transition-state theory on r²SCAN+rVV10 gives the reaction O-H* + SnCl4 → O-SnCl3* + HCl on SiOCH model surface of methylated a-SiO2 (2.8 Si-CH3/nm², 1.4 OH/nm²) (1.45 nm² surface unit cell, gas-phase pressure of 10 Pa) (remark: not checked against measurements; one patch of a glass that a learned potential made; the slab may have a lower form) a Arrhenius activation energy of desorption of the gaseous product (250 °C) of 0.24 eV, a log10 of the prefactor of desorption of the gaseous product in s⁻¹ (250 °C) of 14.4 and a log10 of the rate constant of desorption of the gaseous product in s⁻¹ (250 °C) of 12.1. transition-state theory on r²SCAN+rVV10 predicts that the reaction O-H* + Hf(MeCp)2Me(OMe) → O-Hf(MeCp)2Me* + MeOH (Hf(MeCp)2Me(OMe) = methoxo(methyl)bis(methylcyclopentadienyl)hafnium) at a full inhibitor layer of aniline (bound by aniline + OH* → C6H6N* + H2O; 4.2 per nm²), less one molecule per cell, on amorphous HfO2 film surface with an areal OH density of 6.7/nm² (1.19 nm² surface unit cell, gas-phase pressure of 10 Pa) (remark: not checked against measurements; a surface atom is drawn up, over an unknown barrier; one patch of a glass that a learned potential made; with estimated vibrations) has a Arrhenius activation energy of desorption of the gaseous product (250 °C) of 0.33 eV, a log10 of the prefactor of desorption of the gaseous product in s⁻¹ (250 °C) of 15.7 and a log10 of the rate constant of desorption of the gaseous product in s⁻¹ (250 °C) of 12.5. transition-state theory on r²SCAN+rVV10 predicts that the reaction N-H* + SiMe(NMe2)3 → N-SiMe(NMe2)2* + HNMe2 (SiMe(NMe2)3 = tris(dimethylamino)(methyl)silane) on amorphous Si3N4 with 4.3 NH2 and 4.3 NH per 100 Å² of surface (1.16 nm² surface unit cell, gas-phase pressure of 10 Pa) (remark: not checked against measurements; its edge-sharing tetrahedra may be unusually reactive; one patch of a glass that a learned potential made; the slab has a lower form) has a Arrhenius activation energy of desorption of the gaseous product (250 °C) of 0.37 eV, a log10 of the prefactor of desorption of the gaseous product in s⁻¹ (250 °C) of 16.2 and a log10 of the rate constant of desorption of the gaseous product in s⁻¹ (250 °C) of 12.6.